Relaxed structures from a DFT study of C on N's site at the threading screw (c-type) dislocation in AlN (P63mc)

They can include metastable forms and reference structures, such as a clean host or a free molecule. Learned potentials proposed many of the starting structures, and made any amorphous part.

The defect in the dipole's cell (Al336CN335, charge -1), relaxed in r2SCAN:
672
Lattice="17.0646 -18.8737 2.4891 20.2065 18.8737 -2.4891 0 0 9.9566" pbc="T T T"
N 26.646 11.68 -1.407
N 17.362 11.701 -1.31
N 15.791 14.411 -1.289
N 20.454 11.701 -1.189
N 23.553 11.697 -1.223
N 18.891 14.418 -1.07
Al 14.229 9.908 -1.015
N 22.001 14.408 -1.03
Al 26.674 9.873 -0.866
Al 15.799 7.231 -0.818
Al 17.345 9.902 -0.754
Al 15.776 12.588 -0.812
N 20.429 17.113 -0.773
Al 25.118 7.183 -0.747
Al 23.563 9.888 -0.682
Al 25.12 12.577 -0.663
Al 17.342 4.51 -0.555
Al 18.896 7.2 -0.642
Al 22.005 7.197 -0.618
Al 20.452 9.895 -0.642
Al 18.893 12.597 -0.601
Al 22.006 12.587 -0.558
Al 20.443 4.506 -0.469
Al 23.553 4.506 -0.527
Al 17.316 15.294 -0.471
Al 20.441 15.282 -0.366
Al 18.889 1.814 -0.236
Al 21.977 1.817 -0.237
N 34.352 1.8 -0.235
N 4.911 4.513 -0.099
Al 1.792 0.887 0.107
Al 4.892 0.886 0.103
N 31.115 1.781 0.146
N 7.978 4.621 0.103
Al 14.119 -0.923 0.203
Al 26.433 -0.882 0.176
Al 35.941 0.881 0.158
N 9.329 2.079 0.18
N 32.821 4.502 0.214
Al 7.936 0.932 0.26
Al 32.766 0.889 0.301
N 9.598 7.217 0.405
Al 15.773 -3.581 0.495
Al 25.084 -3.573 0.483
Al 6.451 3.602 0.489
N 11.16 9.906 0.546
N 11.069 -4.503 0.609
N 11.155 4.51 0.594
N 29.752 -4.469 0.674
Al 11.059 1.501 0.677
N 29.684 4.51 0.665
Al 12.669 -3.53 0.83
Al 7.98 6.359 0.812
N 12.709 7.211 0.765
Al 26.616 -6.317 0.885
Al 28.079 -3.623 0.883
Al 31.292 3.556 0.904
Al 9.445 3.777 0.889
N 28.183 7.198 0.883
N 14.26 9.907 0.886
N 12.868 1.964 1.042
N 26.634 9.881 1.034
N 7.978 -4.488 1.067
N 26.582 4.533 1.112
N 14.278 4.557 1.101
N 15.815 7.215 1.083
N 17.362 9.904 1.143
N 15.813 12.608 1.082
Al 11.134 -6.29 1.187
N 9.558 -1.74 1.235
Al 11.117 6.312 1.171
N 25.07 7.205 1.15
N 23.54 9.904 1.218
N 25.093 12.599 1.239
Al 9.573 -9.001 1.326
Al 29.726 -6.261 1.264
N 31.238 -1.714 1.311
N 17.341 4.477 1.345
Al 29.777 6.283 1.278
N 18.898 7.188 1.258
N 21.988 7.192 1.283
Al 12.675 9.007 1.322
N 20.45 9.901 1.258
N 18.907 12.614 1.297
N 21.999 12.607 1.341
N 4.9 -4.475 1.36
N 28.016 1.902 1.396
N 20.434 4.479 1.433
N 23.525 4.488 1.375
N 17.353 15.325 1.418
Al 9.566 -3.622 1.523
N 6.424 -1.774 1.541
N 25.025 1.787 1.544
Al 28.223 8.98 1.473
Al 14.227 11.699 1.484
N 20.45 15.309 1.531
Al 8.019 -6.305 1.561
Al 31.243 -3.593 1.65
Al 29.628 0.92 1.608
N 15.766 1.75 1.58
Al 12.701 3.685 1.562
Al 28.168 3.709 1.602
Al 14.235 6.349 1.58
Al 26.646 6.318 1.641
Al 15.787 9.012 1.63
N 3.34 -1.767 1.685
N 34.345 -1.732 1.668
N 29.865 -1.072 1.701
N 18.873 1.771 1.666
N 21.97 1.775 1.667
Al 25.103 8.99 1.725
Al 26.655 11.651 1.676
Al 17.333 6.3 1.817
Al 18.894 8.992 1.808
Al 22 8.993 1.842
Al 17.342 11.692 1.763
Al 15.776 14.382 1.772
Al 6.467 -3.61 1.928
Al 15.771 3.609 1.917
Al 25.1 3.616 1.948
Al 20.443 6.296 1.915
Al 23.55 6.299 1.861
Al 20.447 11.691 1.887
Al 23.555 11.687 1.855
N 17.308 -0.93 1.99
N 20.437 -0.922 1.973
N 23.568 -0.918 1.999
N 1.793 0.926 2.007
N 4.897 0.932 2.008
Al 18.883 14.391 2.005
Al 21.999 14.383 2.046
Al 3.353 -3.599 2.091
N 14.098 -0.976 2.122
N 26.715 -0.903 2.059
N 7.941 0.943 2.124
N 35.946 0.934 2.053
Al 18.882 3.602 2.074
Al 21.991 3.604 2.082
Al 7.877 -0.884 2.236
Al 10.668 -0.717 2.21
Al 14.136 0.947 2.189
Al 26.559 0.93 2.194
N 32.788 0.989 2.205
N 18.863 -14.374 2.343
N 18.882 -3.61 2.254
N 22.006 -3.605 2.261
Al 4.885 -0.909 2.35
Al 17.317 0.911 2.335
Al 23.531 0.923 2.345
Al 20.426 17.074 2.301
N 15.737 -14.379 2.439
N 20.44 -6.289 2.435
N 15.759 -3.618 2.391
N 25.136 -3.59 2.39
Al 1.783 -0.907 2.394
Al 32.762 -0.882 2.365
Al 35.925 -0.905 2.404
Al 20.431 0.913 2.362
N 10.968 1 2.438
N 6.471 3.625 2.395
N 17.313 -11.688 2.522
N 20.427 -11.673 2.49
N 18.877 -8.986 2.522
N 17.324 -6.299 2.493
N 23.562 -6.282 2.527
N 23.525 -11.635 2.609
N 15.767 -9.003 2.637
N 21.988 -8.966 2.553
N 14.196 -11.682 2.7
N 25.11 -8.973 2.736
N 14.213 -6.339 2.696
N 12.642 -3.682 2.735
Al 15.749 -1.768 2.728
Al 18.884 -1.779 2.659
Al 22.014 -1.773 2.665
Al 3.346 1.784 2.688
N 9.551 3.7 2.748
N 8.025 6.332 2.712
N 26.677 -6.278 2.784
N 28.246 -3.558 2.783
Al 25.18 -1.748 2.753
Al 6.429 1.789 2.784
Al 34.399 1.779 2.821
N 31.291 3.697 2.79
Al 17.31 -15.295 2.89
Al 20.417 -15.291 2.866
N 12.645 -8.993 2.893
Al 20.45 -4.468 2.903
Al 18.875 -12.594 3.041
N 11.078 -11.68 3.003
Al 17.339 -4.477 2.965
Al 23.572 -4.453 2.978
Al 28.503 -1.702 2.967
Al 4.905 4.491 2.975
Al 14.196 -15.305 3.057
Al 15.769 -12.601 3.144
Al 21.972 -12.578 3.086
Al 17.336 -9.898 3.149
Al 20.434 -9.878 3.11
Al 18.892 -7.179 3.069
Al 21.994 -7.16 3.092
N 11.088 -6.302 3.088
Al 9.489 1.854 3.054
N 11.159 6.282 3.072
Al 23.524 -9.853 3.223
N 9.536 -8.989 3.225
Al 15.796 -7.207 3.196
N 29.787 -6.257 3.167
Al 14.249 -4.539 3.179
Al 26.672 -4.443 3.238
Al 7.975 4.53 3.233
N 29.747 6.317 3.179
N 12.715 8.973 3.223
Al 14.23 -9.897 3.331
Al 25.097 -7.162 3.269
Al 12.73 -1.958 3.319
Al 31.386 1.928 3.302
Al 32.884 4.524 3.277
Al 12.667 -12.597 3.389
N 9.426 -3.724 3.392
N 28.195 8.992 3.374
N 14.293 11.651 3.383
Al 26.639 -9.862 3.476
Al 12.683 -7.205 3.483
N 7.959 -6.329 3.462
N 31.344 -3.52 3.533
N 29.68 1.164 3.494
N 12.671 3.528 3.461
N 28.129 3.772 3.47
N 14.251 6.274 3.475
N 26.613 6.332 3.544
Al 9.567 7.202 3.476
N 15.819 8.97 3.529
Al 11.124 -9.9 3.629
Al 28.2 -7.165 3.582
N 25.084 8.997 3.626
Al 11.131 9.896 3.626
N 26.638 11.672 3.577
Al 11.104 -4.515 3.674
Al 11.074 4.502 3.691
N 17.352 6.268 3.717
N 18.915 8.971 3.708
N 22.001 8.987 3.743
N 17.391 11.661 3.659
N 15.895 14.325 3.659
Al 9.57 -7.211 3.845
Al 29.751 -4.475 3.77
N 6.429 -3.575 3.838
N 10.965 -1.374 3.805
N 15.787 3.564 3.809
Al 29.786 4.53 3.766
N 20.447 6.275 3.814
N 23.536 6.285 3.763
N 20.465 11.692 3.788
N 23.553 11.702 3.756
N 25.085 3.592 3.854
Al 12.664 7.194 3.855
N 18.928 14.395 3.904
N 22.014 14.407 3.948
N 3.339 -3.569 3.991
N 26.564 0.882 4.042
Al 28.054 1.989 4.04
N 18.888 3.574 3.972
N 21.987 3.577 3.981
Al 28.223 7.197 3.954
Al 14.237 9.873 3.97
N 7.901 -0.867 4.082
N 14.131 0.867 4.105
Al 26.666 9.874 4.117
Al 7.968 -4.596 4.183
Al 9.287 -2.054 4.215
N 4.875 -0.876 4.25
N 32.744 -0.85 4.237
N 17.313 0.877 4.228
N 23.536 0.89 4.241
Al 14.201 4.491 4.155
Al 26.64 4.573 4.244
Al 15.781 7.189 4.162
Al 25.099 7.212 4.238
Al 17.351 9.872 4.223
Al 15.819 12.537 4.162
N 20.467 17.109 4.203
N 1.783 -0.877 4.293
N 35.932 -0.873 4.297
N 20.433 0.883 4.259
Al 12.474 1.773 4.268
Al 18.891 7.185 4.335
Al 20.452 9.887 4.335
Al 23.557 9.896 4.298
Al 25.121 12.582 4.316
Al 4.9 -4.501 4.438
Al 17.319 4.493 4.422
Al 23.552 4.502 4.45
Al 21.999 7.194 4.361
Al 18.906 12.578 4.375
Al 22.01 12.588 4.42
Al 20.44 4.497 4.509
Al 17.365 15.264 4.498
Al 31.154 -1.887 4.557
N 15.816 -1.824 4.624
N 18.911 -1.807 4.557
N 22.044 -1.801 4.562
N 25.247 -1.786 4.649
N 3.375 1.811 4.588
Al 15.715 1.803 4.601
Al 20.461 15.279 4.609
Al 6.428 -1.808 4.677
Al 34.334 -1.789 4.726
N 6.513 1.811 4.686
Al 18.872 1.807 4.736
Al 21.994 1.809 4.747
Al 25.112 1.815 4.66
N 34.443 1.82 4.713
N 17.312 -15.26 4.79
N 20.425 -15.259 4.767
N 20.468 -4.488 4.805
Al 3.337 -1.805 4.769
N 18.88 -12.575 4.941
N 17.346 -4.504 4.865
N 23.614 -4.476 4.883
N 9.692 1.859 4.912
N 4.935 4.501 4.878
N 14.196 -15.251 4.953
N 15.764 -12.573 5.044
N 21.989 -12.564 4.987
N 17.335 -9.894 5.049
N 20.445 -9.875 5.011
N 18.897 -7.188 4.971
N 22.016 -7.172 4.994
C 28.898 -1.652 5.021
Al 20.474 -0.882 5.043
Al 23.626 -0.876 5.048
N 23.553 -9.863 5.122
N 15.797 -7.227 5.096
N 14.276 -4.613 5.076
N 26.767 -4.481 5.131
Al 17.363 -0.883 5.059
Al 26.898 -0.852 5.082
Al 1.813 0.887 5.085
Al 4.929 0.883 5.091
Al 35.986 0.885 5.135
N 31.534 2.054 5.111
N 8.054 4.519 5.124
Al 17.304 -17.091 5.198
N 14.215 -9.88 5.231
N 25.137 -7.18 5.166
N 12.92 -2.074 5.151
Al 14.316 -0.929 5.228
Al 8.123 0.925 5.189
N 32.888 4.585 5.178
N 12.656 -12.544 5.283
Al 18.91 -3.574 5.332
Al 22.031 -3.567 5.336
Al 32.923 0.918 5.326
Al 18.87 -14.393 5.42
N 26.675 -9.881 5.374
N 12.656 -7.204 5.386
N 9.61 7.197 5.373
Al 15.767 -14.394 5.517
N 11.098 -9.883 5.529
N 28.258 -7.199 5.482
Al 20.452 -6.266 5.512
Al 15.805 -3.595 5.456
Al 25.173 -3.551 5.479
Al 29.878 1.259 5.494
Al 6.475 3.583 5.483
N 11.161 9.878 5.524
Al 17.333 -11.695 5.6
Al 20.428 -11.681 5.567
Al 18.89 -8.98 5.599
Al 21.987 -8.962 5.632
Al 17.351 -6.284 5.566
Al 23.564 -6.257 5.604
N 11.094 -4.501 5.574
N 11.177 4.504 5.584
Al 23.517 -11.659 5.695
Al 15.8 -9.004 5.717
N 9.542 -7.198 5.747
N 29.921 -4.565 5.66
Al 11.191 -1.499 5.654
N 29.759 4.511 5.667
Al 14.234 -11.68 5.777
Al 25.092 -8.968 5.81
Al 14.276 -6.348 5.788
Al 26.672 -6.267 5.849
Al 28.337 -3.582 5.84
Al 9.577 3.533 5.809
Al 8.018 6.299 5.782
N 12.707 7.191 5.752
Al 12.807 -3.771 5.863
N 28.118 1.884 5.908
N 28.194 7.202 5.856
N 14.268 9.879 5.869
Al 12.683 -8.996 5.971
N 9.378 -1.958 6.027
Al 31.411 3.683 5.955
N 14.268 4.488 6.038
N 26.648 9.899 6.016
Al 11.13 -11.677 6.088
N 7.969 -4.549 6.088
N 26.637 4.518 6.144
N 15.813 7.188 6.057
N 25.09 7.201 6.139
N 17.375 9.874 6.123
N 15.857 12.536 6.062
Al 11.135 -6.302 6.152
N 12.686 1.743 6.203
Al 11.114 6.289 6.162
N 18.905 7.179 6.236
N 20.459 9.894 6.237
N 23.55 9.904 6.199
N 25.107 12.609 6.215
Al 9.578 -8.995 6.303
Al 29.77 -6.311 6.279
N 4.903 -4.467 6.338
N 17.345 4.478 6.324
Al 29.78 6.283 6.261
N 21.998 7.187 6.262
Al 12.677 8.99 6.303
N 18.923 12.596 6.277
N 22.011 12.606 6.321
N 31.549 -1.911 6.374
N 20.446 4.476 6.411
N 23.547 4.475 6.35
N 17.387 15.29 6.404
Al 9.547 -3.678 6.546
N 15.817 1.777 6.505
Al 12.681 3.624 6.494
Al 28.223 3.572 6.548
Al 14.231 6.303 6.535
Al 28.231 8.985 6.452
Al 14.242 11.673 6.458
N 20.469 15.305 6.51
Al 8.015 -6.342 6.564
N 34.463 -1.773 6.623
N 6.478 -1.744 6.573
N 18.896 1.774 6.636
N 22.002 1.774 6.645
N 25.136 1.752 6.556
Al 26.672 6.309 6.637
Al 15.791 8.99 6.605
Al 31.401 -3.709 6.67
N 3.365 -1.763 6.671
Al 25.116 8.993 6.706
Al 17.366 11.656 6.746
Al 26.679 11.682 6.653
Al 30.018 -1 6.806
Al 17.338 6.297 6.796
Al 23.562 6.292 6.837
Al 18.905 8.981 6.789
Al 22.01 8.99 6.821
Al 23.569 11.69 6.832
Al 15.848 14.29 6.773
Al 6.476 -3.603 6.907
N 20.456 -0.921 6.944
N 23.575 -0.929 6.943
Al 15.779 3.612 6.894
Al 25.124 3.596 6.926
Al 20.451 6.292 6.893
Al 20.461 11.684 6.866
N 26.769 -1.007 7.009
N 17.352 -0.929 6.965
N 1.824 0.928 6.986
N 4.943 0.934 6.987
N 36 0.931 7.036
Al 18.891 3.603 7.047
Al 18.911 14.376 6.984
Al 22.016 14.383 7.025
N 17.325 -17.061 7.096
Al 3.363 -3.595 7.074
N 14.309 -0.94 7.092
N 8.149 0.979 7.11
Al 22.006 3.602 7.061
N 18.896 -3.61 7.233
N 22.013 -3.609 7.237
Al 8.111 -0.944 7.178
Al 11.572 0.726 7.18
N 30.116 0.717 7.18
Al 14.365 0.887 7.202
Al 26.772 0.925 7.152
N 32.963 0.909 7.192
N 18.879 -14.374 7.321
Al 4.927 -0.906 7.332
Al 32.923 -0.935 7.317
Al 17.357 0.913 7.307
Al 20.453 0.913 7.333
Al 23.573 0.911 7.302
Al 20.449 17.072 7.282
N 15.763 -14.367 7.417
N 20.444 -6.294 7.412
N 15.782 -3.621 7.362
N 25.138 -3.625 7.378
N 11.285 -0.992 7.409
Al 1.81 -0.905 7.374
Al 35.977 -0.909 7.381
N 6.492 3.621 7.379
N 17.323 -11.684 7.501
N 20.436 -11.68 7.469
N 18.882 -8.988 7.5
N 21.993 -8.982 7.532
N 17.333 -6.301 7.468
N 23.559 -6.299 7.504
N 23.545 -11.674 7.591
N 15.775 -8.994 7.618
Al 18.905 -1.779 7.638
Al 22.012 -1.774 7.634
N 14.216 -11.654 7.678
N 25.104 -9.007 7.707
N 26.654 -6.369 7.739
N 14.229 -6.325 7.689
N 28.215 -3.837 7.691
N 12.7 -3.695 7.723
Al 15.821 -1.785 7.749
Al 25.113 -1.761 7.69
Al 3.374 1.785 7.663
Al 6.502 1.772 7.72
N 9.606 3.685 7.715
N 8.037 6.341 7.675
Al 20.432 -15.294 7.844
Al 34.446 1.774 7.817
N 31.31 3.573 7.838
Al 17.326 -15.294 7.869
N 12.649 -8.982 7.872
Al 17.351 -4.483 7.94
Al 20.453 -4.473 7.882
Al 14.224 -15.289 8.024
Al 18.882 -12.595 8.02
N 11.09 -11.663 7.991
Al 18.895 -7.182 8.048
Al 23.557 -4.471 7.96
Al 12.759 -1.849 8.026
Al 4.915 4.483 7.957
Al 15.779 -12.592 8.121
Al 21.981 -12.592 8.067
Al 17.34 -9.896 8.129
Al 20.436 -9.885 8.089
Al 21.992 -7.173 8.07
N 11.093 -6.276 8.054
Al 28.007 -2.083 8.094
Al 31.283 1.691 8.095
N 11.162 6.306 8.063
Al 23.527 -9.884 8.199
N 9.542 -8.97 8.205
Al 15.805 -7.201 8.184
Al 25.077 -7.208 8.244
N 29.795 -6.318 8.175
Al 26.616 -4.575 8.213
Al 14.277 -4.522 8.207
Al 8.002 4.543 8.163
N 29.731 6.24 8.161
N 12.714 8.993 8.202
Al 14.237 -9.881 8.314
Al 9.516 1.962 8.303
Al 32.879 4.467 8.28
Al 12.695 -12.555 8.376
N 9.577 -3.522 8.445
N 12.819 3.729 8.364
N 14.289 6.334 8.436
N 28.198 8.969 8.352
N 14.262 11.697 8.356
Al 26.637 -9.885 8.451
Al 12.686 -7.193 8.458
N 8 -6.271 8.459
N 31.449 -3.76 8.537
N 29.78 -1.611 8.492
N 28.169 3.414 8.479
N 26.645 6.261 8.531
Al 9.567 7.206 8.459
N 15.818 9.006 8.505
Al 11.126 -9.889 8.613
Al 28.19 -7.198 8.566
N 25.097 8.981 8.603
Al 11.125 9.898 8.603
Al 11.176 -4.496 8.671
Al 29.749 -4.509 8.735
Al 29.757 4.415 8.731
Al 11.143 4.519 8.65
N 17.358 6.285 8.698
N 23.541 6.282 8.736
N 18.909 8.988 8.689
N 22.001 8.99 8.721
Al 9.587 -7.192 8.837
N 6.46 -3.56 8.799
N 11.278 1.377 8.78
N 15.813 3.58 8.804
N 25.064 3.575 8.819
N 20.45 6.283 8.792
Al 12.68 7.215 8.821
N 18.898 3.579 8.947
Al 28.23 7.167 8.941
N 3.359 -3.568 8.972
N 14.336 0.87 9.049
N 21.985 3.584 8.96
Al 8.048 -4.488 9.141
N 8.116 -0.863 9.095
N 26.525 0.834 9.07
N 4.93 -0.873 9.226
N 32.849 -0.931 9.203
N 17.356 0.879 9.206
N 20.427 0.882 9.232
N 23.492 0.878 9.197
Al 12.955 2.059 9.186
Al 26.678 4.455 9.179
Al 14.277 4.6 9.153
Al 31.358 -2.019 9.29
Al 9.774 -1.771 9.258
N 1.804 -0.878 9.274
N 35.959 -0.88 9.284
Al 4.931 -4.491 9.414
N 18.857 -1.809 9.54
N 21.947 -1.811 9.536
Al 28.168 1.622 9.487
Al 6.531 -1.8 9.593
N 24.957 -1.827 9.584
N 3.346 1.813 9.563
N 6.435 1.828 9.616
Al 15.81 1.812 9.64
Al 25.056 1.823 9.603
N 20.437 -15.259 9.744
Al 3.372 -1.802 9.739
N 15.727 -1.809 9.652
Al 34.391 -1.814 9.718
N 17.323 -15.258 9.77
N 17.311 -4.5 9.844
N 20.433 -4.496 9.783
N 14.209 -15.262 9.927
N 18.879 -12.573 9.92
N 23.546 -4.507 9.859
N 27.72 -2.082 9.881
N 12.547 -1.858 9.884
Al 29.077 -0.818 9.942
N 15.762 -12.574 10.022
N 21.991 -12.572 9.967
N 17.324 -9.887 10.03
N 20.436 -9.879 9.99
N 18.879 -7.189 9.95
N 21.993 -7.184 9.971
Al 20.413 -0.879 10.027
Al 23.471 -0.865 10.047
N 23.541 -9.875 10.098
N 15.766 -7.202 10.082
N 25.096 -7.221 10.145
N 26.619 -4.605 10.109
N 14.191 -4.518 10.099
Al 17.31 -0.879 10.051
Al 17.331 -17.089 10.179
N 14.204 -9.887 10.214
N 12.648 -12.585 10.276
Al 18.881 -3.576 10.311
Al 21.987 -3.573 10.316
Al 18.877 -14.392 10.398
N 26.668 -9.883 10.354
N 12.637 -7.202 10.357
Al 15.77 -14.395 10.492
Al 20.428 -11.684 10.546
N 11.089 -9.904 10.512
N 28.224 -7.203 10.466
Al 17.333 -6.28 10.55
Al 20.435 -6.271 10.491
Al 17.328 -11.693 10.578
Al 18.882 -8.981 10.578
Al 21.979 -8.969 10.609
Al 23.538 -6.273 10.582
Al 23.519 -11.665 10.666
Al 15.783 -8.994 10.697
N 9.543 -7.198 10.734
Al 14.224 -11.694 10.759
Al 25.077 -8.987 10.791
Al 14.23 -6.299 10.761
Al 12.673 -8.998 10.949
Al 11.113 -11.714 11.062
N 17.293 -17.065 12.081
